Rb2MnSnBr6 (Fm-3m, no. 225) by r²SCAN+U+rVV10 -> average QTAIM charge of Rb 0.89 e, average QTAIM charge of Mn 1.34 e, average QTAIM charge of Sn 1.22 e, average QTAIM charge of Br -0.72 e
CrAmO3 (Pnma, no. 62) by r²SCAN+U -> unsigned on-site spin magnetic moment (Cr, w/ SOC) 2.36 μ_B, unsigned on-site spin magnetic moment (Am, w/ SOC) 5.26 μ_B, net spin magnetisation including spin-orbit coupling 5.83 μB per formula unit